Task: estimate the optB88-vdW//rev-vdW-DF2 result for AlCl adlayer on the Al/Rh-terminated RhAl(110) surface (in-plane cell area 1.01 nm²) (remark: not checked against measurements).
Answer: mean adsorption energy per adsorbate (negative if bound) (7.9 per nm²) -2.74 eV and mean adsorption energy per adsorbate (negative if bound) (8.9 per nm²) -2.60 eV

Task: estimate the HSE06 result for As on O's site in α-Al2O3 (R-3c) (charge 0, spin 1/2, about C2 symmetry, nucleus: O with 4 Al at 1.80 to 2.17 Å, 2.82 Å from the atom with the most spin, mean of 2 alike).
Answer: isotropic ¹⁷O hyperfine coupling a -8.37 MHz, axial ¹⁷O hyperfine coupling b (A∥ = a + 2b) -2.10 MHz, quadrupole coupling eQVzz/h of ¹⁷O 2.29 MHz, field-gradient asymmetry η 0.84, net spin on the atom (in its Voronoi cell) 0.012 electrons and net s spin on the atom (in its PAW sphere) 0.001 electrons

Q: What does HSE06 ΔSCF on r2SCAN geometries give for the F_i-Sn_Si associate in diamond cubic silicon (charge -1, atom: Si with 1 F at 1.82 Å, 3 Si at 2.36 Å and 1 Sn at 2.61 Å, 1.8 Å from the defect) (remark: such values missed their lab check; one k-point can split like atoms by about 0.3 eV; the frozen core may make Si's shifts 10 to 20% too large)?
A: The core-level Si 2p binding-energy shift (relative to the perfect crystal) is -0.07 eV.

Q: What does PBE0-D3(BJ)//ωB97X-D3(BJ) give for the gas-phase dissociative ionization e⁻ + SnEt → Sn + C2H5⁺ + 2 e⁻ (remark: not checked against measurements; an atom's spin-orbit lowering may be too small)?
A: The thermochemical threshold energy at 0 K is 10.16 eV.

Q: What does HSE06 on r2SCAN+rVV10 geometries give for a vacancy of oxygen at the 180-degree domain wall on (010) in polar orthorhombic (Pca21) HfO2 (opposite tetragonal-mode signs in the two domains, no polar-layer offset (locally Pbca), q = +2, defect at nonpolar parent coordinates (0.25, 0.75, 0.25), 3-coordinate O site, 106 Å² of DW per defect, DW motion with O crossing the cation plane) (remark: not checked against measurements; uncorrected for its images' field, which can attract the wall)?
A: The barrier for the wall to step through the defect (easier direction) is 1.600 eV, the barrier for the wall to step through the defect (harder direction) is 1.678 eV, the highest overall climb for the wall to pass the defect (easier direction) is 2.062 eV and the highest overall climb for the wall to pass the defect (harder direction) is 2.064 eV.

Task: estimate the HSE06-D3(BJ)//r2SCAN+rVV10 result for the ligand transfer F* + AlCl(CH3)2 → Cl* + AlF(CH3)2, which hands Cl to a top Sc atom (originally bonded to 5 F) on ScF3(100) at its fivefold site (1.62 nm² cell) (remark: r2SCAN+rVV10 missed its lab check on barriers; a lower path may exist; no saddle was found).
Answer: activation barrier (from the adsorbed state) 2.13 eV

Task: estimate the harmonic transition-state theory on optB88-vdW//rev-vdW-DF2 result for Al(CH3)3Br* + TiBr3* -> Al(CH3)2Br* + Ti(CH3)Br3* on γ-TiAl(110) with Al termination (remark: the same calculation in rev-vdW-DF2 missed its lab check on barriers; the barrier may be too low, as DFT didn't follow the whole path; only an estimate, as no saddle converged).
Answer: log10 of the forward rate constant in s⁻¹ (200 °C, per site at unit coverages) 10.9, log10 of the forward rate constant in s⁻¹ (300 °C, per site at unit coverages) 11.0, log10 of the forward rate constant in s⁻¹ (400 °C, per site at unit coverages) 11.0 and log10 of the backward rate constant in s⁻¹ (300 °C, per site at unit coverages) 6.8

Task: estimate the RPBE//r2SCAN+rVV10 result for the reaction SrH* + F* + H2(g) → SrH2* + HF(g) at a top Sr atom (originally bonded to 7 F) on (111) SrF2 surface (surface area of 1.29 nm² per cell) (remark: not checked against measurements).
Answer: reaction energy of the ligand's uptake 2.31 eV